## 4H-silicon carbide in P6₃mc, #186, vanadium at the carbon position, 4H polytype, quasi-cubic (k) C site, charge +3, V relaxed off the site, like an interstitial beside a vacancy, no free-carrier scattering, 1e20 defects/cm³, averaged over directions
HSE06 (partly with r²SCAN force constants) + T-matrix and Boltzmann transport results
remark: the same calculation in r2SCAN missed its lab check on dopants that give free carriers; the defect's scattering is probably a little low; from a small supercell, whose images affect the defect strongly
lattice thermal conductivity reduction at 300 K: 68 %
Δ(1/κ) at 300 K: 4.4 m K/kW

## alpha-Al2O3 in R-3c, C on O's site, charge -2, no free-carrier scattering, 1e20 defects/cm³, averaged over directions
r²SCAN + T-matrix and Boltzmann transport results
remark: this method missed its lab check on dopants that give free carriers; the defect's scattering is probably a little low; the change in the bonds probably reaches beyond the atoms calculated
lattice thermal conductivity reduction at 300 K: 14 %
Δ(1/κ) at 300 K: 4.1 m K/kW